RPBE//rev-vdW-DF2 gives IrCl3 adsorbed on Ir(111) precovered with 7.8 Si per nm² (1.03 nm² cell) (remark: the same calculation in rev-vdW-DF2 missed its lab check on clean surfaces; the surface itself rearranges; a pose with a barely broken bond is lower; an adsorbed state may be short-lived; it may split as it lands) an adsorption energy E_ads (negative = bound) of -3.83 eV.
rev-vdW-DF2//r2SCAN+rVV10 predicts that the Si2H6/GaN(10-10) adsorption system with a bare substrate (associative (non-dissociative) adsorption at 1.01 nm⁻²) (remark: not checked against measurements; at best metastable, as a reacted form is lower in r2SCAN+rVV10) has an adsorption energy (negative if bound) of -0.63 eV.
HSE06-D3//r2SCAN+rVV10 predicts that PH3 on hydroxylated SrO-terminated tetragonal SrTiO3(001) with 3.3 μ2-OH (Sr–OH–Sr) and 3.3 lattice OH per nm² (associative (non-dissociative) adsorption at 0.83 nm⁻²) (remark: not checked against measurements; the real surface's reconstruction is left out; the surface is metastable, as it has a lower form) has an adsorption energy (negative if bound) of -0.51 eV.
HSE06-D3//r2SCAN+rVV10 gives adsorbed RuO4 on fluorinated bixbyite-phase Y2O3(111) with a bridging F density of 3.1 nm⁻² (associative (non-dissociative) adsorption at 0.52 nm⁻²) (remark: not checked against measurements) an adsorption energy (negative if bound) of -1.08 eV.
optB88-vdW//rev-vdW-DF2 predicts that Rh(hfac)(CO)2 adsorbed on Rh(111) precovered with 15.9 Zn per nm² (1.57 nm² cell, hfac: hexafluoroacetylacetonate) (remark: the same calculation in rev-vdW-DF2 missed its lab check on clean surfaces) has an adsorption energy E_ads (negative = bound) of -1.19 eV and a ΔE_ads relative to the clean surface (positive = weaker adsorption) of 2.22 eV.
r2SCAN+rVV10 predicts that ZnEt2 adsorbed on GaAs(100)-(2×2), ending in As dimers with one H each (associative (non-dissociative) adsorption at 0.78 nm⁻²) (remark: not checked against measurements) has an adsorption energy (negative if bound) of -0.73 eV.
r2SCAN+rVV10//rev-vdW-DF2 predicts that Co(iPr-dad)2 adsorbed on Co/Si-terminated CoSi(100) precovered with 3.8 I per nm² (1.56 nm² cell, iPr-dad: 1,4-diisopropyl-1,4-diazabutadiene) (remark: the same calculation in rev-vdW-DF2 missed its lab check on clean surfaces; the energy of spin polarization is rev-vdW-DF2's; the search may have missed a lower arrangement of the layer; the slab's lower magnetic state isn't used) has an adsorption energy E_ads (negative = bound) of -2.24 eV.
RPBE//rev-vdW-DF2 predicts that (CH3)2NNH2(ads) on Mo(110) with an initial acetylacetonate coverage of 2.3 per nm² (1.75 nm² cell, acac: acetylacetonate) (remark: the same calculation in rev-vdW-DF2 missed its lab check on clean surfaces; the layer has a lower arrangement that the search missed) has an adsorption energy E_ads (negative = bound) of 0.62 eV.
HSE06-D3//r2SCAN+rVV10 gives EtSH adsorbed on β-Si3N4(10-10) with 4.5 NH2 and 4.5 NH per nm² (associative (non-dissociative) adsorption at 0.76 nm⁻²) (remark: not checked against measurements) an adsorption energy (negative if bound) of -0.68 eV.
r2SCAN+rVV10//rev-vdW-DF2 gives CH3OH on a tetragonal MoSi2(110) surface terminated by both Mo and Si atoms (remark: the same calculation in rev-vdW-DF2 missed its lab check) an adsorption energy E_ads (negative = bound) of -0.96 eV and an E_form (ref. CH4(g), H2O(g), H2(g)) of 0.32 eV.
RPBE gives C2H4 adsorbed on bare TiN(111), ending in Ti (coverage 1.08 per nm², intact) (remark: the same calculation in r2SCAN+rVV10 missed its lab check; the slab's magnetism is unchecked; at best metastable, as a reacted form is lower in r2SCAN+rVV10) an adsorption energy (negative if bound) of -1.69 eV.
optB88-vdW//rev-vdW-DF2 predicts that NiI2/NiAl(100) (Al-terminated) (remark: the same calculation in rev-vdW-DF2 missed its lab check) has an adsorption energy E_ads (negative = bound) of -5.47 eV and an energy of formation from Ni(s), HI(g) and H2(g) of -4.73 eV.